Calculated properties

At the r2SCAN on HSE06 geometries level, an In substitutional on Hf next to a N substitutional on O (In_Hf–N_O) in monoclinic hafnia (charge -1, spin 1/2, on the O site with 3 Hf at a mean 2.08 Å, about C1 symmetry, nucleus: O with 4 Hf at 2.13 to 2.25 Å, 2.94 Å from the atom with the most spin) (remark: this charge is never the stable one) shows a quadrupole coupling eQVzz/h of ¹⁷O of -0.68 MHz and a net spin on the atom (in its Voronoi cell) of 0.016 electrons. According to r2SCAN meta-GGA, an C atom in an interstitial position near the boundary between nitrided SiO₂ and 4H-SiC polar faces (5.5 Å into the amorphous SiO2 from interface 1, the Si face, (0001), of 4H-SiC against nitrided SiO2, bonded to 1 O + 1 Si at charge +2, bonded to 1 O + 2 Si at charge -1) (remark: one site in one model; includes a wider rearrangement of the stack; the defect moves or rebonds away from this site; the same calculation in HSE06 missed its lab check) has an effective correlation energy U (charge 0) of 3.13 eV. At the PBEsol on r2SCAN geometries level, Co diffusion by exchange with a vacancy in trimolybdenum silicide [Pm3̄n] (Mo-site species + V_Mo pair, chemical-potential range cut off by elemental precipitation or spontaneous vacancies, stability against other compounds not imposed) (remark: the same calculation in r2SCAN missed its lab check; an upper bound; diffusion in real samples may be far faster) shows an activation energy of diffusion with equilibrium vacancies (Mo-rich) of 4.17 eV and an activation energy of diffusion with equilibrium vacancies (Si-rich) of 3.68 eV. According to r2SCAN on HSE06 geometries, Pb on Si's site in α-quartz SiO2 [P3221] (charge -1, spin 1/2, about C1 symmetry, nucleus: Si with 4 O at 1.57 to 1.63 Å, 3.39 Å from the atom with the most spin) (remark: the isotropic part lacks core polarization) has an isotropic ²⁹Si hyperfine coupling a of -13.9 MHz and an axial ²⁹Si hyperfine coupling b (A∥ = a + 2b) of -1.29 MHz. According to PBEsol on HSE06 geometries, antisite C on the Si sublattice next to a Ti substitutional on Si (C_Si–Ti_Si) in 4H-silicon carbide (4H polytype, charge -1, spin 1/2, on the quasi-cubic site of Si and the quasi-cubic site of Si, about C1 symmetry, nucleus: Ti with 4 C at 2.05 to 2.10 Å, part of the defect and with the most spin) (remark: transition-metal guests' couplings missed their lab check; much of the isotropic part may be the PAW potential's error; the orbital term is left out, and may be large) has an isotropic ⁴⁷Ti hyperfine coupling a of 12.3 MHz. According to transition-state theory on RPBE with r2SCAN+rVV10's prefactor, one adsorbed molybdenum atom at a step with a triangular microfacet (B type) on the (111) surface of silver (remark: the same calculation in r2SCAN+rVV10 missed its lab check on barriers; the adatom is metastable, as it's lower once it enters or rearranges the surface; only a scale, as the barrier is under 3 kT) has a rate per path of hopping on the terrace (25 °C) of 5.8e+11 s⁻¹, a rate per path of hopping on the terrace (100 °C) of 6.6e+11 s⁻¹, a rate per path of hopping on the terrace (250 °C) of 7.7e+11 s⁻¹ and a rate per path of hopping on the terrace (400 °C) of 8.3e+11 s⁻¹. According to r2SCAN+rVV10, the band of the wag of SiH2 bonded to Cl and O (mixed with the scissor of SiH2 bonded to Cl and O; one mode per cell) at the reacting site after the step O-H* + SiH2Cl2 → O-SiH2Cl* + HCl on hydroxylated (0001) surface of α-Al₂O₃ at a bridging OH coverage of 15.3 nm⁻² (A_cell = 1.4 nm²) (remark: such values missed their lab check in r2SCAN+rVV10; the product may have lower forms) has a harmonic wavenumber of 918 cm-1 and a harmonic wavenumber with D in place of H of 693 cm-1. At the optB88-vdW//rev-vdW-DF2 level, H₂O adsorbed on Ir(211) with an O precoverage of 9.1 nm⁻² (lateral cell area: 1.09 nm²) (remark: the same calculation in rev-vdW-DF2 missed its lab check on clean surfaces; the layer has a lower arrangement that the search missed; the search may have missed a lower arrangement of the layer) shows an adsorption energy (negative if bound) of -1.02 eV and a change in adsorption energy from the clean surface (positive if weaker) of -0.31 eV. At the r2SCAN+rVV10//rev-vdW-DF2 level, CH₂CCH₂ adsorbate on delta-Ni₂Si(100) indexed with b < a < c, Ni termination, precovered with Si at 7.6 nm⁻² (lateral cell area: 1.05 nm²) (remark: the same calculation in rev-vdW-DF2 missed its lab check on clean surfaces) shows an adsorption energy (negative if bound) of -2.27 eV and a change in adsorption energy from the clean surface (positive if weaker) of -0.30 eV. According to HSE06 band edges on the r2SCAN+rVV10 line-up, a short-circuited Pt(111)/wurtzite AlN(0001)/Pt(111) capacitor (8 cation planes thick, fcc Pt strained to fit the film, abrupt single-domain model, with 1/3 H added for each outermost cation at its top interface, polarized away from the top interface) (remark: this method missed its lab check; an electrode reconstructed) has an electron barrier (interface that the polarization points away from) of 3.45 eV, an electron barrier (interface that the polarization points toward) of 3.58 eV, a hole barrier (interface that the polarization points away from) of 2.23 eV and a hole barrier (interface that the polarization points toward) of 2.09 eV. At the LAK on r2SCAN geometries level, an In atom (bonded to 6 O; to 5 O without the defect; 3.65 Å from the defect) at an O vacancy holding one H (charge -1; as H on metal; the missing O was bonded to 1 In and 2 Ga; nearest metals Ga at 1.8 Å, In at 2.1 Å, Ga at 2.4 Å, In at 3.0 Å and Ga at 3.6 Å) in amorphous In-Ga oxide (In:Ga = 1:2) (remark: such values missed their lab check, which had only other elements; a learned potential made the glass; it may ionize in a larger cell; metals trap two of the electrons, and in HSE06 such forms are almost never as stable as charge +1) shows a quadrupole coupling C_Q of ¹¹⁵In of 304 MHz. According to HSE06 hybrid DFT, a Fe substitutional on Ga next to the Li interstitial (Fe_Ga–Liᵢ) in α-gallium nitride (Q = +1, S = 5/2, point group ~Cs) has a net spin on all the Fe atoms of 4.14 electrons, a net spin on all the Ga atoms of 0.10 electrons, a net spin on all the Li atoms of 0.01 electrons and a net spin on all the N atoms of 0.75 electrons. According to binary-encounter-Bethe (BEB) theory on G0W0 levels//ωB97X-D3(BJ), gaseous SI2 (name: sulfur diiodide) (remark: not checked against measurements) has an electron energy at the peak of the ionization cross section of 54 eV. According to r2SCAN on r2SCAN+rVV10 geometries, the reaction Si-O + H2 → Si-H + H-O of one molecule with one Si-O bond in amorphous La2Si2O7 (at one 1.63 Å bond picked as typical, with the attacked Si bonded to 4 O, and the leaving O to 1 Si and 2 La at angles of 103° and 134° to the bond) (remark: the same calculation in r2SCAN+rVV10 missed its lab check on reaction energies; a learned potential made the glass; other bonds change too; the search is unsure in glasses with a metal) has a reaction energy (from the free gas and the empty glass, negative if favourable) of 2.24 eV. According to HSE06 hybrid DFT, a Ge substitutional on Al next to an O substitutional on N (Ge_Al–O_N) in wurtzite aluminum nitride [P6₃mc] (Q = +1, S = 1/2, point group ~Cs) (remark: this charge is never the stable one) has a net spin on all the Al atoms of 0.07 electrons, a net spin on all the Ge atoms of 0.44 electrons, a net spin on all the N atoms of 0.33 electrons and a net spin on all the O atoms of 0.17 electrons. At the PBEsol on r2SCAN geometries level, the W interstitial (Wᵢ) in diniobium nitride [P3̄1m] (remark: not checked against measurements) shows a solution energy (against bulk W) of 6.69 eV.